reaction SF$_2$Br(g) + e⁻ → SFBr(g) + F⁻(g) by PBE0-D3(BJ)//ωB97X-D3(BJ) (remark: not checked against measurements) -> thermodynamic threshold energy at 0 K -1.02 eV
gas-phase dissociative ionization e⁻ + ZnEt2 → ZnEt⁺ + C2H5 + 2 e⁻ by r2SCAN-D4//ωB97X-D3(BJ) (remark: not checked against measurements) -> thermodynamic threshold energy at 0 K 9.64 eV
reaction LuH$_2$(g) + e⁻ → LuH(g) + H⁻(g) by r2SCAN-D4//ωB97X-D3(BJ) (remark: not checked against measurements) -> thermodynamic threshold energy at 0 K 1.91 eV
the gas-phase dissociative ionization e⁻ + SnH2(C2H4) → SnH2⁺ (as loosely held pieces) + C2H4 + 2 e⁻ by B2GP-PLYP-D3(BJ)//ωB97X-D3(BJ) (remark: not checked against measurements) -> thermodynamic threshold energy at 0 K 8.19 eV
gas-phase ion-pair formation e⁻ + α-terpinene → C10H15⁺ (SMILES C[C](C)C1=CC=C(C)CC1) + H⁻ + e⁻, parent molecule: 1-isopropyl-4-methyl-1,3-cyclohexadiene by r2SCAN-D4//ωB97X-D3(BJ) (remark: not checked against measurements) -> thermodynamic threshold energy at 0 K 8.36 eV
the gas-phase dissociative electron attachment e⁻ + nHexNH2 → NH2CH2CH2CH2CH2 + C2H5⁻, parent molecule: hexylamine by B2GP-PLYP-D3(BJ)//ωB97X-D3(BJ) (remark: not checked against measurements) -> thermodynamic threshold energy at 0 K 3.97 eV
gas-phase dissociative electron attachment e⁻ + GaH2(NHMe) → GaH(NHMe)⁻ + H by r2SCAN-D4//ωB97X-D3(BJ) (remark: not checked against measurements) -> thermodynamic threshold energy at 0 K 2.19 eV
gas-phase electron-impact dissociative ionization IrFCl2 + e⁻ → F⁺ + IrCl2 + 2e⁻ by CCSD(T)//ωB97X-D3(BJ) (remark: not checked against measurements) -> thermodynamic threshold energy at 0 K 20.48 eV